DFT results

| crystal | space group | system | method | remark | result |
|---|---|---|---|---|---|
| alpha-GeTe | R3m | Nb on Ge's site | r²SCAN+rVV10 with HSE06 band edges | a charge may not be stable; such peaks were too low in GaN; this method missed its lab check on levels | emission peak if radiative (electron capture at charge +1) 0.40 eV |
| HfZrO4 | No. 4 | point defect P_O, ordered alloy structure, 2a position with a local environment of 2 Zr, 1 Hf and 1 O, site–neighbour distances averaging 2.21 Å | r²SCAN with HSE06 band edges | such peaks were too low in GaN; this method missed its lab check on levels | emission peak if radiative (hole capture at charge -1) 2.23 eV |
| ZrO2 | No. 137 | point defect Pt_Zr | r²SCAN with HSE06 band edges | such peaks were too low in GaN | emission peak if radiative (hole capture at charge -4) 2.06 eV |
| cubic AlSb | - | point defect Ni_i | r²SCAN+rVV10 with HSE06 band edges | a lower state may be missing; such peaks were too low in GaN | emission peak if radiative (hole capture at charge -2) 1.21 eV |
| wurtzite GaN | No. 186 | point defect Pd_i | r²SCAN with HSE06 band edges | a lower state may be missing; such peaks were too low in GaN | emission peak if radiative (electron capture at charge +1) 1.31 eV |
| cubic SrTiO3 | Pm-3m | As on O's site | r²SCAN with HSE06 band edges | such peaks were too low in GaN; this method missed its lab check on levels | emission peak if radiative (hole capture at charge -1) 1.72 eV |
| rhombohedral YOF | - | point defect S_F | r²SCAN with HSE06 band edges | such peaks were too low in GaN; this method missed its lab check on levels | emission peak if radiative (electron capture at charge 0) 3.31 eV |
| FeSi-type RuSi | - | point defect Cr_i | r²SCAN with HSE06 band edges | an unsure finite-size correction; a lower state may be missing; such peaks were too low in GaN; this method missed its lab check on levels | emission peak if radiative (electron capture at charge +3) 0.36 eV |
| HfO2 | Pca21 | interstitial Si | r²SCAN with HSE06 band edges | a lower state may be missing; such peaks were too low in GaN | emission peak if radiative (hole capture at charge 0) 2.71 eV |
| α-Ga2O3 | No. 167 | point defect Ta_Ga | r²SCAN with HSE06 band edges + a polaron self-interaction correction | such peaks were too low in GaN | emission peak if radiative (hole capture at charge +1) 3.00 eV |
| hafnon (HfSiO4) | - | point defect Ti_Hf | r²SCAN with HSE06 band edges | such peaks were too low in GaN; this method missed its lab check on levels | emission peak if radiative (hole capture at charge -1) 3.32 eV |
| BN | No. 216 | point defect P_i | r²SCAN with HSE06 band edges | a lower state may be missing; an unsure finite-size correction; the guest may have taken a host atom's site; such peaks were too low in GaN | emission peak if radiative (electron capture at charge +3) 1.27 eV |
| zeta-Nb2O5 | - | point defect Ti_i | r²SCAN with HSE06 band edges + a polaron self-interaction correction | a lower state may be missing; such peaks were too low in GaN | emission peak if radiative (hole capture at charge +3) 2.11 eV |
| ferroelectric LiTaO3 | - | point defect Si_O | r²SCAN with HSE06 band edges | an unsure finite-size correction; such peaks were too low in GaN | emission peak if radiative (hole capture at charge +4) 2.19 eV |
| sinoite (Si2ON2) | - | point defect Ta_Si | r²SCAN with HSE06 band edges | such peaks were too low in GaN; this method missed its lab check on levels | emission peak if radiative (hole capture at charge 0) 2.83 eV |
| ScAl7N8 | No. 8 | point defect Na_Al, ordered alloy, Wyckoff position 2a, coordinated by 4 N at an average distance of 1.91 Å | r²SCAN with HSE06 band edges + a polaron self-interaction correction | a lower state may be missing; such peaks were too low in GaN | emission peak if radiative (electron capture at charge -1) 2.58 eV |
| rutile TiO2 | No. 136 | point defect Mn_i | r²SCAN with HSE06 band edges | a lower state may be missing; such peaks were too low in GaN | emission peak if radiative (hole capture at charge +3) 1.11 eV |
| 4H-SiC | P63mc | Zr on C's site, on the 2a site with 4 Si neighbours at a mean 1.89 Å | r²SCAN with HSE06 band edges | such peaks were too low in GaN | emission peak if radiative (hole capture at charge +1) 1.33 eV |
| trigonal Te | No. 152 | point defect Ti_i | r²SCAN+rVV10 with HSE06 band edges | an unsure finite-size correction; a lower state may be missing; a charge may not be stable; such peaks were too low in GaN; this method missed its lab check on levels | emission peak if radiative (electron capture at charge +2) 0.27 eV |
| cubic AlAs | - | point defect Ru_i | r²SCAN with HSE06 band edges | a lower state may be missing; such peaks were too low in GaN | emission peak if radiative (electron capture at charge +1) 0.83 eV |
| C | Fd-3m | interstitial Ag | r²SCAN with HSE06 band edges | a lower state may be missing; not converged with the cell's size; such peaks were too low in GaN | emission peak if radiative (electron capture at charge +1) 2.30 eV |
| B-Ta2O5 | - | point defect Bi_Ta | r²SCAN with HSE06 band edges | such peaks were too low in GaN | emission peak if radiative (hole capture at charge -1) 1.54 eV |
| cubic GaSb | - | point defect Cr_Ga | r²SCAN+rVV10 with HSE06 band edges | an unsure finite-size correction; such peaks were too low in GaN; this method missed its lab check on levels | emission peak if radiative (hole capture at charge -1) 0.37 eV |
| ferroelectric LiNbO3 | R3c | interstitial Zn | r²SCAN with HSE06 band edges + a polaron self-interaction correction | a lower state may be missing; the guest may have taken a host atom's site; such peaks were too low in GaN | emission peak if radiative (hole capture at charge +1) 3.83 eV |
| rocksalt MgO | - | point defect As_O | r²SCAN with HSE06 band edges | such peaks were too low in GaN; this method missed its lab check on levels | emission peak if radiative (hole capture at charge -1) 2.54 eV |
| InAl7N8 | No. 8 | point defect Na_Al, ordered alloy, Wyckoff position 2a, coordinated by 4 N at an average distance of 1.91 Å | r²SCAN with HSE06 band edges + a polaron self-interaction correction | such peaks were too low in GaN | emission peak if radiative (electron capture at charge -1) 1.88 eV |
| ZnTe | F-43m | As on Zn's site | r²SCAN+rVV10 with HSE06 band edges | a charge may not be stable; such peaks were too low in GaN | emission peak if radiative (hole capture at charge 0) 0.57 eV |
| hexagonal La2O3 | No. 164 | point defect Si_O, 2d site, 4 La + 3 O neighbours, mean distance 2.60 Å | r²SCAN with HSE06 band edges | an unsure finite-size correction; such peaks were too low in GaN | emission peak if radiative (electron capture at charge +5) 0.77 eV |
| cubic Dy2O3 | - | point defect N_i | r²SCAN with HSE06 band edges | a lower state may be missing; such peaks were too low in GaN | emission peak if radiative (hole capture at charge -1) 1.72 eV |
| tetragonal PbTiO3 | No. 99 | point defect Ru_i | r²SCAN with HSE06 band edges | a lower state may be missing; such peaks were too low in GaN | emission peak if radiative (hole capture at charge 0) 1.14 eV |
| 2H-WS2 | P63/mmc | Al on W's site | r²SCAN+rVV10 with HSE06 band edges | a lower state may be missing; the carriers may be the host's own; such peaks were too low in GaN; this method missed its lab check on levels | emission peak if radiative (electron capture at charge 0) 1.15 eV |
| As2Se3 | C2/m | interstitial O | r²SCAN+rVV10 with HSE06 band edges | a lower state may be missing; such peaks were too low in GaN; this method missed its lab check on levels | emission peak if radiative (electron capture at charge -1) 0.47 eV |